Calculated properties

With r²SCAN shifted to the HSE06 gap, we obtain for Y2Ti2O5Se2 [I4/mmm, tetragonal] a n(0) of 2.50, a high-frequency relative permittivity of 6.27, a RI at 589 nm of 2.83, a birefringence in the long-wavelength limit of 0.109, a birefringence value (Δn) at λ = 589 nm of 0.202 and a direct absorption onset at α = 1 μm⁻¹ of 2.10 eV.